Within r2SCAN, Co3Cr4O6F6 [I-43m, #217] is found to have a magnetic moment of 1.10 μB/atom.
Within PBEsol, Fe3Co4Ni5 [Pmm2, #25] is found to have a magnetic moment of 1.45 μB/atom.
Within PBEsol, Fe4Co3Pt [Cmmm, #65] is found to have a magnetic moment of 2.14 μB/atom.
Within r2SCAN, Cs3RbFeO3 [P-1] is found to have a magnetic moment of 0.50 μB/atom.
Within PBE, MnZnSSe [Cm, #8] is found to have a magnetic moment of 0.00 μB/atom.
Within r2SCAN, Li2MnOF4 [Cmc2_1, #36] is found to have a magnetic moment of 0.38 μB/atom.
Cu2MnSnSe4 [Amm2, #38] was studied in HSE06, where its magnetic moment equals 0.60 μB/atom.
Eu3MnFeC6 [P6_3/m, #176] was studied in PBE+U, where its magnetic moment equals 1.64 μB/atom.
VW2NbS8 [P3m1, #156] (+1.5% biaxial strain in the (0001) plane) was studied in PBE+D3(BJ), where its magnetic moment equals 0.08 μB/atom.
WNiAl2 [Fm-3m] (on the lattice of NbNiAl2) was studied in LDA, where its magnetic moment equals 0.00 μB/atom.
Within PW91, ordered Co2Ge0.25Si0.75 [Pm, #6] is found to have a magnetic moment of 0.19 μB/atom.
Hf3V2N5 [Immm, #71] was studied in MS2, where its magnetic moment equals 0.42 μB/atom.